{"compound": "Ti3FeCoZn", "space_group": "I4/mmm", "method": "MS-PBEl", "remark": "doubtful: it includes the strain energy of another functional's geometry", "energy of mixing from Ti3Fe2Zn and Ti3Co2Zn in the P4/mmm structure [meV/atom]": -49.02}